Calculated properties

At the RPA@r2SCAN level, tetragonal WSiO$_4$ (I$\bar{4}$m2) (remark: doubtful: it includes the strain energy of another functional's geometry) shows an energy of mixing from WO2 and SiO2 in the I41/amd structure of 289.2 meV/atom.

At the DD-RSH-CAM level, trigonal Ga$_2$BP$_3$ (P3m1) shows a calculated widest gap near the Fermi level of 1.690 eV and a calculated gap between filled and empty levels of 1.690 eV.

According to hybrid DFT (HSE06), the (11-20) surface of RhPt3 (R-3m) (5.5 Å film) has a calculated band gap of 0.00 eV.

According to DFT (r2SCAN), rhombohedral Ta$_4$Nb$_2$VC$_7$ (R3m) has a density of states within about 0.4 eV of the Fermi level of 0.362 states/eV per atom.

At the DFT (PBEsol) level, a (100) film of Ta$_4$W (thickness ≈ 7 Å, indexed as {210} in the underlying cubic cell, Nb substituted for the outermost Ta) shows a density of states within about 0.2 eV of the Fermi level of 1.030 states/eV per atom.

At the DFT (r2SCAN) level, Zn substituting for In in AgInTe2 (I-42d) (1 in 8) (remark: doubtful: the k-mesh, or the interpolation on it, may be too coarse) shows a lattice constant a of 6.495 Å and a lattice constant c of 12.72 Å.

According to DFT (r2SCAN), orthorhombic Ta$_6$W$_5$Al (Immm) has a density of states within about 0.4 eV of the Fermi level of 0.663 states/eV per atom.

According to DFT (r2SCAN), a monoclinic CdZnS$_2$(010) slab (Cm) (thickness t = 7.9 Å) has a calculated band gap of 2.43 eV.

According to SevenNet-0 (machine-learned potential), orthorhombic Mg$_2$AgAuO$_4$ (Cmmm) has a bulk modulus of 101 GPa.

At the PET-OMat-S+D3(BJ) (machine-learned potential) level, tetragonal Ba$_2$AuP (I4/mmm) shows a bulk modulus of 40 GPa.

At the HSEsol level, tetragonal BaGa$_4$ (I4/mmm) (remark: doubtful) shows a density of states within about 0.4 eV of the Fermi level of 0.203 states/eV per atom.

At the r2SCAN+SOC level, a rhombohedral Ti$_2$RhC(11$\bar{2}$0) slab (R$\bar{3}$m) (thickness t = 4.4 Å) (remark: doubtful: it includes the strain energy of another functional's geometry) shows a surface energy of 2.62 J/m².